Task: estimate the GGA-PBEsol result for K2ZnSiS4 (I-4).
Answer: harmonic mean of the directional hole effective masses 1.046 m₀, Hill shear modulus 13.86 GPa, E$_{VRH}$ 36.54 GPa, stiffness matrix element C11 76.33 GPa and stiffness matrix element C12 27.59 GPa

Q: What does GAM give for NbO$_{4}$Tl$_{3}$ (Imm2)?
A: The harmonic mean of the directional hole effective masses is 1.000 m₀.

Q: What does TM give for Ag$_{2}$HgSSiTe$_{3}$ (Cm)?
A: The harmonic mean of the directional hole effective masses is 0.230 m₀.

Task: estimate the r²SCAN+rVV10 result for NiO$_{6}$SeSr (P312).
Answer: harmonic mean of the directional hole effective masses 2.736 m₀

Task: estimate the optB88-vdW result for Ag$_{4}$Al$_{4}$O$_{3}$S$_{5}$ (P1).
Answer: harmonic mean of the directional hole effective masses 1.095 m₀

Task: estimate the r²SCAN+D3(BJ)-ATM result for BeTe$_{2}$Zn (Pmn2$_{1}$).
Answer: harmonic mean of the directional hole effective masses 0.315 m₀

Q: What does r²SCAN give for Be$_{2}$CN$_{4}$Si (I2$_{1}$2$_{1}$2$_{1}$)?
A: The harmonic mean of the directional hole effective masses is 1.435 m₀ and the maximum zone-centre vibrational frequency of the computational cell is 1046 1/cm.

Q: What does GGA-PBEsol give for cesium tellurate (I4/mmm) (remark: doubtful: it relaxed to a cell whose proportions differ from the given one's by over 8%)?
A: The harmonic mean of the directional hole effective masses is 1.633 m₀, the Hill shear modulus is 29.35 GPa, the E$_{VRH}$ is 71.30 GPa, the stiffness matrix element C11 is 148.3 GPa and the stiffness matrix element C12 is 25.90 GPa.

Q: What does HSEsol give for ordered Rb$_{0.75}$K$_{0.25}$H (Cmmm) (remark: doubtful)?
A: The harmonic mean of the directional hole effective masses is 0.899 m₀.

Task: estimate the TASK result for TiSnPtSe6 (Cm).
Answer: harmonic mean of the directional hole effective masses 0.513 m₀

Q: What does GGA-PBEsol give for ordered FrRb$_{2}$I$_{0.5}$Br$_{2.5}$ (C2/m) (remark: doubtful)?
A: The harmonic mean of the directional hole effective masses is 2.172 m₀.

Task: estimate the r²SCAN result for Cd₃AsBr₃ (Pm).
Answer: harmonic mean of the directional hole effective masses 0.288 m₀

Task: estimate the GGA-PBEsol result for SnSrTe$_{2}$ (Cm).
Answer: harmonic mean of the directional hole effective masses 0.115 m₀

Q: What does GGA-PBEsol give for Cu3AlGa2O6 (C2/m) (remark: doubtful)?
A: The harmonic mean of the directional hole effective masses is 1.550 m₀.

Task: estimate the LAK result for AsCsN$_{2}$ (Fd$\bar{3}$m) (remark: doubtful).
Answer: harmonic mean of the directional hole effective masses 1.036 m₀

Q: What does r²SCAN+D3(BJ)-ATM give for LaNaSSe$_{2}$Sr (Cmcm)?
A: The harmonic mean of the directional hole effective masses is 0.924 m₀.

Q: What does r²SCAN give for AgH$_{6}$RhSr (F$\bar{4}$3m)?
A: The harmonic mean of the directional hole effective masses is 1.196 m₀.

Task: estimate the GGA-PBEsol result for ordered NaGa$_{0.5}$Al$_{0.5}$O$_{2}$ (I$\bar{4}$) (remark: doubtful).
Answer: harmonic mean of the directional hole effective masses 2.881 m₀

Q: What does r²SCAN give for C2S (P2$_{1}$/m) (remark: doubtful)?
A: The harmonic mean of the directional hole effective masses is 2.933 m₀.

Task: estimate the r²SCAN result for Ag$_{3}$BiMg$_{2}$O$_{6}$ (C2/m) (remark: doubtful).
Answer: harmonic mean of the directional hole effective masses 1.173 m₀

Q: What does HSE give for CaMg$_{2}$O$_{8}$Sb$_{2}$ (P$\bar{3}$) (remark: doubtful)?
A: The harmonic mean of the directional hole effective masses is 5.598 m₀.

Q: What does TASK give for AuCuIn$_{2}$O$_{4}$ (P$\bar{6}$m2) (remark: doubtful)?
A: The harmonic mean of the directional hole effective masses is 3.231 m₀.

Task: estimate the r²SCAN+SOC result for AuFSSr (P4/nmm).
Answer: harmonic mean of the directional hole effective masses 0.865 m₀

Q: What does r²SCAN give for Be2PN3 (Cmc21)?
A: The harmonic mean of the directional hole effective masses is 0.963 m₀.